Computed values

1. W in bcc Mo (at the Σ7 (321)[-111] STGB), solute in place of Mo, solute density per area 5.38 nm⁻²: DFT-r2SCAN (remark: the solute's site lies off the boundary plane) closest W-Mo approach 2.70 Å, smallest distance between two W atoms 2.73 Å, Q_Bader of solute W -0.12 e, normal expansion relative to the clean grain boundary 0.00 Å